Simulation summary

We ran r2SCAN on an O atom (neighbours Zn at 2.02 Å (which has 5 O), In at 2.22 Å (6 O), In at 2.24 Å (6 O), In at 2.32 Å (6 O); 2.56 Å from the defect) at interstitial H (charge -1; as H on metal; nearest metals Ga at 1.6 Å, In at 2.5 Å, In at 2.8 Å, In at 3.1 Å and Ga at 3.2 Å) in glassy InGaZnO$_{4}$ (remark: not checked against measurements; a learned potential made the glass; usually not the lowest form at this charge; without the cell's charged background, about 0.2 eV higher per unit of positive charge; with the core hole its sign may differ) and found that its initial-state oxygen 1s core-electron binding energy minus its mean value in the film without defects is -0.40 eV and its initial-state ΔBE(O 1s) vs. the same atom without the defect is -0.59 eV.